DFT results

At the GGA-PBEsol level, CuAu-ordered Ga2AsSb in P-4m2 shows a formation energy of -0.19 eV per atom.